{"formula": "GdAu2Si2", "sg": "I4/mmm", "case": "(1 0 0)-oriented surface, 6.3 Å thick film", "xc": "HSE06 hybrid DFT", "near-Fermi-level density of states (DOS, window half-width ≈ 0.2 eV) [states/eV per atom]": 0.377, "spin polarization P close to the Fermi level [%]": 5.13, "highest spin magnetic moment among all atomic sites [μ_B]": 7.256}
{"formula": "AgGaSeSO8", "sg": "Cm", "xc": "SevenNet-l3i5 (machine-learned potential)", "remark": "doubtful: the cell and its end members may not have kept one structure", "E_mix (ref. AgGaSe2O8 and AgGaS2O8, both C2/m) [meV per atom]": 5.501}
{"formula": "CaMg5Sn6", "sg": "C2/m", "case": "(0 1 0)-oriented surface, 7.2 Å thick film", "xc": "HSE06 hybrid DFT", "remark": "doubtful: it includes the strain energy of another functional's geometry", "specific surface energy [J/m^2]": 0.57}
{"formula": "TiAu2", "sg": "P4/nmm", "xc": "r2SCAN meta-GGA", "near-Fermi-level density of states (DOS, window half-width ≈ 0.4 eV) [states/eV per atom]": 0.449}
{"formula": "Mg4Pt5Cu", "sg": "P4/mmm", "case": "neutral B interstitial, 40-atom cell", "xc": "r2SCAN+D3(BJ)-ATM", "near-Fermi-level density of states (DOS, window half-width ≈ 0.4 eV) [states/eV per atom]": 0.218}
{"formula": "Pd3Sn", "sg": "I4/mmm", "xc": "r2SCAN meta-GGA", "near-Fermi-level density of states (DOS, window half-width ≈ 0.4 eV) [states/eV per atom]": 0.365}
{"formula": "KMnCl3", "sg": "P4/mbm", "xc": "HSE06 hybrid DFT", "remark": "not the ground state", "volume per atom [A^3/atom]": 25.3}
{"formula": "V3Ru2Ga2", "sg": "R-3m", "case": "(10-11)-oriented surface, 10.7 Å thick film", "xc": "r2SCAN meta-GGA", "specific surface energy [J/m^2]": 2.90}
{"formula": "BaTiBi3", "sg": "P6_3/mmc", "xc": "PET-OMAD-S (machine-learned potential)", "K0 [GPa]": 45}
{"formula": "MgZn6S3Te4", "sg": "Cm", "case": "As substituting for Te (site 3 of 4), 1 in 12", "xc": "MACE-MPA-0 (machine-learned potential)", "substitution energy [eV]": 0.86}
{"formula": "Mn2Rh3Ge", "sg": "P-3m1", "case": "(11-20) surface, 6.4 Å film", "xc": "HSE06 hybrid DFT", "calculated band-gap energy [eV]": 0.00}
{"formula": "BeSe2", "sg": "Pa-3", "xc": "DFT-LDA", "remark": "doubtful: it includes the strain energy of another functional's geometry", "formation energy from the elements [eV/atom]": -0.33}